First-principles data

compound  system  functional  remark  result
interstitial O in amorphous InGaZnO4 (cooled at 3 K/ps)  at a site where it rests at charge 0 as a peroxide ion, with O bonded to Ga at 2.02 Å, In at 2.22 Å, and O bonded to In at 2.16 Å, In at 2.24 Å  HSE06 hybrid DFT  a learned potential made the glass; not checked against measurements, and a related check on crystals missed; a single hole may be bound too weakly; one site in one model  defect correlation energy U_eff -0.51 eV
C on Si's site near the interface of nitrided SiO2 on the polar faces of 4H-SiC  5.8 Å into the 4H-SiC from interface 1, the Si face, (0001), of 4H-SiC against nitrided SiO2, at a site bonded to 4 C  HISS  one site in one model; the same calculation in HSE06 missed its lab check  Hubbard U of the defect level, U_eff, with q = +1 as the middle charge state 0.58 eV; Hubbard U of the defect level, U_eff, with q = 0 as the middle charge state 3.55 eV; Hubbard U of the defect level, U_eff, with q = -1 as the middle charge state 0.04 eV
a-In-Ga-O (In:Ga = 1:1) containing an O_i defect  site hosting a peroxide anion at net defect charge 0, cation–O distances 1.90 Å (Ga) and 2.43 Å (In) for one atom, 2.12 and 2.14 Å (both In) for the other  HSE06 hybrid DFT  a learned potential made the glass; not checked against measurements, and a related check on crystals missed; a single hole may be bound too weakly; one site in one model  defect correlation energy U_eff -0.73 eV
Si monovacancy in the vicinity of the Si$_{0.75}$Ge$_{0.25}$(001)/SiO$_2$ interface with Si$_{0.75}$Ge$_{0.25}$ biaxially strained to the Si lattice parameter  8.9 Å into Si$_{0.75}$Ge$_{0.25}$ from interface 2, local environment 1 Ge + 3 Si  HISS  one site in one model; not converged with the cell's size; the same calculation in HSE06 missed its lab check  Hubbard U of the defect level, U_eff, with q = +1 as the middle charge state 0.40 eV
+2 charge state of the peroxide created when holes self-trap in amorphous 3:2:1 In-Ga-Zn oxide  on atoms within a few Å of an O site at the top of the valence band, originally bonded to Ga at 2.01 Å, In at 2.12 Å, In at 2.12 Å, Zn at 2.15 Å  HSE06 (relaxed in HSE06)  a learned potential made the glass; not checked against measurements, and a related check on crystals missed; one site in one model  defect correlation energy U_eff -0.82 eV
substitutional nitrogen impurity (N_O) in amorphous In-Ga-Zn-O of composition In:Ga:Zn = 1:1:2  at the oxygen site bound to gallium at 1.79 and 1.85 Å and to zinc at 1.94 Å before defect formation  HISS  a learned potential made the glass; not checked against measurements, and a related check on crystals missed; a single hole may be bound too weakly; one site in one model  defect correlation energy U_eff 0.04 eV
a-Al$_2$O$_3$/a-InGaZn$_4$O$_7$ interface with a nearby oxygen vacancy  distance to interface 1 = 0.1 Å, in a-Al$_2$O$_3$, nearest neighbors 2 × Al, 2 × Zn  HISS  one site in one model; a nearby site is lower; a lower state of another sort isn't counted; not converged with the cell's size; a lower structure may be missing; the same calculation in HSE06 missed its lab check  Hubbard U of the defect level, U_eff, with q = +1 as the middle charge state -0.93 eV
N on O's site in amorphous In-Ga-Zn oxide (In:Ga:Zn = 4:2:3)  at an O site originally bonded to Zn at 1.90 Å, In at 2.05 Å, In at 2.19 Å  HSE06 hybrid DFT  a learned potential made the glass; not checked against measurements, and a related check on crystals missed; a single hole may be bound too weakly; one site in one model; may include the glass's own relaxation  defect correlation energy U_eff -0.23 eV